Task: estimate the r2SCAN+rVV10 result for the etch step (*O)SiF3 + CF4(g) → *OCF3 + SiF4(g) (CF4 breaking the last Si-O back bond; once the site has reacted with 1 HF) on α-quartz SiO2(0001) with 9.7 F per nm² (1.44 nm² cell).
Answer: Si-F distance at the transition state (a bond that the reaction forms) 1.65 Å, O-C distance at the transition state (a bond that the reaction forms) 2.38 Å, F-C distance at the transition state (a bond that the reaction breaks) 2.54 Å and Si-O distance at the transition state (a bond that the reaction breaks) 1.79 Å